Simulation summary

1. in-plane diffusion of Mo in the Σ3 (112)/[11̄0] symmetric tilt GB of BCC W: RPBE (remark: the same calculation in r2SCAN missed its lab check) segregation energy from its most stable site in bulk W (negative if bound) -0.04 eV